According to r2SCAN, rhombohedral Mg2Pt3Ge in R-3m has a real dielectric function ε1(633 nm) of -5.0 and a dielectric loss factor ε″ at 633 nm wavelength of 22.
According to r2SCAN, orthorhombic Sr2PtZn3 in Fmmm has a hyperbolic bandwidth of 0.00 eV and an average interband dielectric loss factor ε″ over the 800–2500 nm band of 27.
At the r²SCAN+rVV10 level, tetragonal Rb2BaU2S7 in I4/mmm shows a conduction-band effective mass of 7.00 m_0.
At the r2SCAN level, rhombohedral Ca3NiCu8 in R-3m shows an Im ε_inter at ħω = 3 eV of 7.8 and an Im ε_inter at ħω = 5 eV of 5.1.
At the r²SCAN + spin-orbit coupling level, triclinic C7H7N5O2S in P-1 shows a SOC-induced valence-band spin splitting of 0.00 meV, a valence-band spin-splitting constant of 0.00 eV Å, a conduction-band spin splitting of 0.00 meV and a spin-splitting strength α in the conduction band of 0.00 eV Å.
At the r2SCAN level, TaCoP in Pnma shows a mean local plus induced spin moment per Co atom of 0.73 μ_B.
At the r2SCAN level, trigonal NbNi8Pt3 in P3m1 shows a local magnetic moment on Nb of -0.08 μ_B.
According to r2SCAN, Sc3Ti4 in P63/m has a ΔEf of 0.08 eV atom⁻¹.